When the band of the bend of OH bonded to Si (mixed with the symmetric Si-O stretch of OH bonded to Si; the lower in wavenumber of 2 such; one mode per cell) at the reacting site after the step O-H* + HfCl4 → O-HfCl3* + HCl on α-quartz SiO2(0001) with 9.7 geminal silanols per nm² (1.4 nm² cell) is calculated with r2SCAN+rVV10 (remark: such values missed their lab check in r2SCAN+rVV10; the product may have lower forms; less sure, as it couples to atoms that were held), the harmonic frequency is 857 cm^-1.